Calculated properties

HSE06+D3(BJ) run on interstitial H near the interface of amorphous HfO2 on monolayer WSe2, 0.4 Å into the monolayer WSe2 from interface 2, bonded to 1 O at charge +1, bonded to 1 Hf at charge -1 (remark: one site in one model; one charge is only metastable; its depth differs with its charge; this method missed its lab check; includes rebonding) finished: ε_vert(0 → +1) − E_VBM(monolayer WSe₂) = 0.36 eV, reorganization energy in the final charge state, q = 0 → +1 = 3.11 eV, 1D configuration coordinate offset ΔQ, charge states +1/0 = 5.3 amu^½ Å